crystal; symmetry; system; theory; remark; result
monoclinic In₃Sr₄; C2/c, monoclinic; -; r²SCAN; -; cell volume per atom 39.0 Å³ per atom
monoclinic CuAg₂GeO₄; C2/m, monoclinic; -; r²SCAN+U; -; cell volume per atom 12.1 Å³ per atom
Y5Mo2O12; C2/m; -; r²SCAN; -; "volumetric mass density 5.50 g/cc; ΔE vs. competing phases -34 meV per atom; cohesive energy 6.82 eV/atom"
chalcopyrite MgSnAs2; I-42d; -; r²SCANh; -; "optical permittivity ε_opt 9.04; min ω_opt(Γ) 69 cm^-1; maximum zone-center phonon frequency with LO-TO splitting 309 cm^-1"
tetragonal GaZn₂AgSe₄; I4̄2m, tetragonal; -; Boltzmann equation in r²SCAN; -; "off-diagonal fraction κOD/κL at 300 K (BTE, r2SCAN) 4.14 %; r2SCAN Boltzmann-transport lattice thermal conductivity anisotropy (highest/lowest direction) at 300 K 1.07; lowest directional κL at 300 K (r2SCAN, phonon BTE) 2.80 W m-1 K-1; mean relative phonon linewidth at 300 K (BTE, r2SCAN) 2.13 %; r2SCAN BTE lattice thermal conductivity at 300 K, averaged over x, y and z 2.93 W m-1 K-1"
tetragonal Ga₂ZnGeN₄; I4̄2m, tetragonal; -; derived from AMSET without the carriers' screening of phonons (r²SCAN's bands fitted to HSE06's, with spin-orbit coupling), and from the phonons' Boltzmann equation (r²SCAN); -; peak n-type ZT at 900 K with the lattice thermal conductivity scaled from 300 K 0.0167
kappa-CoMo₄Hf₉; -; -; r²SCAN; -; magnetic moment per atom 0.00 μ_B/atom
SrMnPF; P4/nmm; -; HSE; -; calculated E_gap 1.91 eV
tetragonal Sn₂CuNiLa (103); P4/nmm, tetragonal; spin-restricted; r²SCAN; -; surface energy per unit area 1.12 J/m^2
rhombohedral Pb₂CdAs₂; R3̄m, rhombohedral; -; the bands' velocities (r²SCAN, with PBEsol's spin-orbit correction); -; Drude plasma frequency from r2SCAN, SOC-corrected where applicable 3.58 eV
monoclinic Zn₂Cd₂Te₃Se; C2, monoclinic; temperature: 300; Boltzmann equation in the hybrid HSE06; -; "mean phonon thermal conductivity at 300 K from Boltzmann transport with the HSE06 hybrid functional 5.39 W m-1 K-1; lowest principal lattice thermal conductivity (LTC) at 300 K from an HSE06 phonon BTE calculation 5.23 W m-1 K-1; HSE06 Boltzmann-transport lattice thermal conductivity anisotropy (highest/lowest direction) at 300 K 1.07; average phonon linewidth-to-frequency ratio at 300 K from the Boltzmann transport equation with HSE06 1.32 %; wave-like tunneling fraction of κL at 300 K from the Boltzmann transport equation with HSE06 1.45 %"
langasite-type TaAl₃Sr₃Si₂O₁₄ (101̄0); -; -; r²SCAN; -; VBM depth below vacuum 6.03 eV
tetragonal MgTb₂S₄; I4̄2d, tetragonal; -; r²SCAN; 4f moments left out; magnetic moment per atom 0.00 μ_B/atom
CdBeSe2; Pna21; -; an optimally tuned hybrid with spin-orbit coupling; -; calculated E_gap 3.30 eV
monoclinic TlSeS (111̄); C2, monoclinic; -; r²SCAN+rVV10; perhaps lowered by a distortion; surface energy per unit area 0.35 J/m^2
Ba3PbBi2O9; C2/m; -; r²SCAN; -; "charge-current spin polarization Pj (majority spin positive) 0.00 %; minimum plasma frequency over all directions 2.17 eV; ħω_p (largest principal component) 2.44 eV; resistivity scaling figure of merit ρ0 × λ 61.0 10⁻¹⁶ Ω m²; ρ0λ along the optimal transport axis 53.1 10⁻¹⁶ Ω m²; resistivity × electron MFP, worst axis 67.5 10⁻¹⁶ Ω m²"